Simulation summary

With PBEsol ΔSCF on r2SCAN+rVV10 geometries, we obtain for a surface O atom (bonded to H and Hf, and to Al of the adsorbate; donating an H bond to O; level with the adsorbate-free surface's top heavy atom) beside reacted Al(NMe2)3 (turned into C6H19AlN3 (with H from the slab, on Hf and O)) on HfO2 (amorphous, 6.7 surface OH per nm²) (0.84 nm⁻² coverage) (remark: its lab check passed, but had no case like this; one small patch, and a learned potential made the glass; other products may be lower) a core-level O 1s binding energy (from the vacuum level of the adsorbate-free surface, calibrated to one measured line) of 536.40 eV and a core-level O 1s binding-energy shift (relative to the substrate's own line) of 1.89 eV.